Compound  Symmetry  Method  Result
LaPd$_{3}$Si  P4mm  GGA-PBEsol  intrinsic resistivity at 300 K 28.6 μΩ cm
NiTe$_{2}$  Pa-3  GGA-PBEsol  VRH shear modulus G 40.83 GPa; Hill Young's modulus E$_{H}$ 106.9 GPa; C$_{11}$ 155.0 GPa; C$_{12}$ 63.00 GPa; C$_{44}$ 37.71 GPa; Poisson's ratio from the Hill-averaged bulk and shear moduli 0.310
GaIn$_{3}$BAs$_{5}$  Cm  HSE  heat of formation -0.19 eV per atom
CaNbNO$_{2}$  P4mm  GGA-PBEsol  softest optical mode frequency at q = 0 (negative if unstable) 124.7 cm⁻¹; orientationally averaged electronic relative permittivity ε$_{r}$,∞ 5.398; static refractive index n(0) averaged over directions 2.323